Computed values

## Ga$_6$AlPSb$_6$ (space group #44), biaxially strained by -2% in the (001) plane
GGA-PBEsol results
remark: doubtful: the gap is so narrow that the bands may be inverted
direction-averaged hole mass m$_h$ (harmonic mean): 0.172 m₀

## La2Sn2O7 (space group Fd-3m), -3% uniaxial strain along [001], other dimensions held
r²SCAN results
direction-averaged hole mass m$_h$ (harmonic mean): 0.971 m₀
ΔE vs. the undeformed cell: 11.31 meV/atom
longitudinal stress in uniaxial tension (+) or compression (−): -8.773 GPa

## CaHOBr (space group #186)
r²SCAN results
direction-averaged hole mass m$_h$ (harmonic mean): 1.068 m₀
Voigt–Reuss–Hill shear modulus: 21.06 GPa
Hill Young's modulus E$_H$: 54.43 GPa
elastic stiffness c11: 81.97 GPa
elastic stiffness c12: 34.75 GPa

## pyrite-type platinum pernitride, biaxially strained by -1.6% in the (001) plane
r²SCAN results
remark: doubtful
direction-averaged hole mass m$_h$ (harmonic mean): 0.264 m₀

## CsSr$_2$BiO$_5$ (space group #71), lattice parameters set to RbSr$_2$BiO$_5$ values
LAK results
remark: doubtful
direction-averaged hole mass m$_h$ (harmonic mean): 2.710 m₀

## H6InGaN2F6 (space group Cm), -2% biaxial strain in the (001) plane
GGA-PBEsol results
remark: doubtful
direction-averaged hole mass m$_h$ (harmonic mean): 4.048 m₀

## VGeO$_4$ (space group #59)
r²SCAN results
direction-averaged hole mass m$_h$ (harmonic mean): 3.858 m₀
max. atomic spin moment m$_s$: 0.880 μB
ΔE relative to the I41md configuration: 2.030 meV/atom

## Ga$_2$AlB$_2$As$_5$ (space group #44)
r²SCAN results
direction-averaged hole mass m$_h$ (harmonic mean): 0.202 m₀

## Pb5Se2I6 (space group C2/m), on the lattice of Pb5S2I6
LDA results
remark: doubtful
direction-averaged hole mass m$_h$ (harmonic mean): 0.623 m₀

## CdAuF5 (space group P-1), on the lattice of CaAuF5
r²SCAN results
direction-averaged hole mass m$_h$ (harmonic mean): 2.133 m₀
Voigt–Reuss–Hill shear modulus: 12.73 GPa
Hill Young's modulus E$_H$: 31.83 GPa
Voigt-Reuss-Hill Poisson ratio ν$_{VRH}$: 0.251
polycrystalline longitudinal elastic wave velocity v$_l$: 2.600 km s⁻¹

## Pb3Mg3S2Se4 (space group Cm)
GGA-PBEsol results
direction-averaged hole mass m$_h$ (harmonic mean): 0.536 m₀

## ordered SrCd$_{0.5}$Zn$_{0.5}$OSe (space group #156)
r²SCAN results
direction-averaged hole mass m$_h$ (harmonic mean): 0.484 m₀
Voigt–Reuss–Hill shear modulus: 27.57 GPa
Hill Young's modulus E$_H$: 71.69 GPa
elastic stiffness c11: 103.2 GPa
elastic stiffness c12: 47.63 GPa

## BiPSe3 (space group P21/m), on the lattice of BiAsSe3
r²SCAN results
remark: doubtful
direction-averaged hole mass m$_h$ (harmonic mean): 0.411 m₀

## PbZn6Te7 (space group R3m), on the lattice of CdZn6Te7
r²SCAN results
direction-averaged hole mass m$_h$ (harmonic mean): 0.527 m₀

## ZnInPSe (space group #160)
BLYP results
direction-averaged hole mass m$_h$ (harmonic mean): 0.103 m₀
Voigt–Reuss–Hill shear modulus: 25.58 GPa
Hill Young's modulus E$_H$: 64.70 GPa
elastic stiffness c11: 85.74 GPa
elastic stiffness c12: 28.87 GPa

## RbIBr$_2$ (rubidium dibromoiodide) (space group #166)
GGA-PBEsol results
direction-averaged hole mass m$_h$ (harmonic mean): 1.875 m₀
elastic stiffness c11: 8.00 GPa
elastic stiffness c12: 6.64 GPa
elastic stiffness c13: 7.10 GPa
elastic stiffness c33: 14.95 GPa

## Sr3Ga3Ge2TaO14 (space group P321)
r2SCAN-L results
remark: doubtful
direction-averaged hole mass m$_h$ (harmonic mean): 3.442 m₀

## AsN$_9$ (space group #148)
LDA results
direction-averaged hole mass m$_h$ (harmonic mean): 3.362 m₀

## FrK$_2$AgAu$_2$Sb$_2$ (space group #12)
GGA-PBEsol results
remark: doubtful
direction-averaged hole mass m$_h$ (harmonic mean): 0.289 m₀

## RbTl$_3$I$_4$ (space group #65)
vdW-DF3-opt1 results
remark: doubtful
direction-averaged hole mass m$_h$ (harmonic mean): 0.349 m₀

## hexagonal lanthanum oxide (space group #164), +1% uniaxial strain parallel to [11$\bar{2}$0]
GGA-PBEsol results
remark: doubtful
direction-averaged hole mass m$_h$ (harmonic mean): 1.519 m₀

## Sn$_2$H$_2$Cl$_4$ (space group #14), at 1 gigapascals
LDA results
direction-averaged hole mass m$_h$ (harmonic mean): 1.305 m₀

## BeAg2SiS4 (space group P1)
GGA-PBEsol results
direction-averaged hole mass m$_h$ (harmonic mean): 1.364 m₀
ΔE relative to the I$\bar{4}$ configuration: 35.31 meV/atom

## Pb5ZnSe6 (space group C2/m), +3% uniaxial strain along [001], other dimensions held
r²SCAN results
direction-averaged hole mass m$_h$ (harmonic mean): 0.349 m₀
ΔE vs. the undeformed cell: 4.650 meV/atom
longitudinal stress in uniaxial tension (+) or compression (−): 1.678 GPa

## InSb3S2Te4 (space group Pm), +2% biaxial strain in the (001) plane, other dimensions held
rev-vdW-DF2 results
remark: doubtful: the gap is so narrow that the bands may be inverted
direction-averaged hole mass m$_h$ (harmonic mean): 0.216 m₀

## 4H-zinc sulfide, [0001]–[1$\bar{1}$00] shear strain: +3.6%
GGA-PBEsol results
direction-averaged hole mass m$_h$ (harmonic mean): 0.423 m₀
ΔE vs. the undeformed cell: 2.271 meV/atom
shear stress: 1.052 GPa
lab value: unstrained ZnS (phase not stated): hole mass = 0.59 m_e

## double perovskite NaBa$_2$O$_6$I
GGA-PBEsol results
remark: doubtful
direction-averaged hole mass m$_h$ (harmonic mean): 1.728 m₀

## C$_4$H$_{10}$N$_{12}$O$_8$ (space group #15), at 3 gigapascals
PBEsol+D3(BJ) results
remark: doubtful: the k-points may have missed a band edge, or a crossing of bands
direction-averaged hole mass m$_h$ (harmonic mean): 2.132 m₀

## BaPbSn2O6 (space group P4/mmm)
r²SCAN results
remark: doubtful
direction-averaged hole mass m$_h$ (harmonic mean): 1.448 m₀

## CaAl$_2$ZrO$_6$ (space group #155)
r2SCAN+rVV10 results
direction-averaged hole mass m$_h$ (harmonic mean): 1.003 m₀

## KRhSe2 (space group R-3m), +1% uniaxial strain along [0001]
mBJ results
direction-averaged hole mass m$_h$ (harmonic mean): 1.472 m₀

## ZnTiN$_2$ (zinc titanium nitride) (space group #156)
rVV10 results
direction-averaged hole mass m$_h$ (harmonic mean): 0.420 m₀